Computed values

Q: What does PBEsol give for Hf4W in I4/m?
A: The bulk elastic modulus is 119 GPa.